crystal & case & functional & remark & highest local vibrational mode frequency of the defect (harmonic, frozen host) [cm-1] & Bader charge on that F atom [e] \\
\hline
O-site F dopant in low-density a-InGaZnO4 (4.75 g/cc) & charge -1, as a fluoride ion, with two electrons trapped near it, with F bonded to Zn at 2.02 Å, Zn at 2.20 Å, In at 2.31 Å & r²SCAN & a learned potential made the glass & 325 & -0.80 \\